When a Ga atom (neighbours O at 1.81, 1.85, 1.89 and 1.91 Å; nearest metal In at 2.83 Å; 3.72 Å from the defect) at an O vacancy (charge +1; the missing O was bonded to 2 In and 1 Ga; nearest metals In at 1.8 Å, Ga at 2.0 Å, Zn at 3.0 Å, In at 3.1 Å and Ga at 3.4 Å) in amorphous InGaZnO4 of low density (4.75 g/cm³) is calculated with LAK on r2SCAN geometries (remark: a learned potential made the glass; this form is never the stable one in HSE06), the net s spin on the atom (in its PAW sphere) is -0.002 electrons, the net p spin on the atom (in its PAW sphere) is -0.003 electrons and the net d spin on the atom (in its PAW sphere) is 0.000 electrons.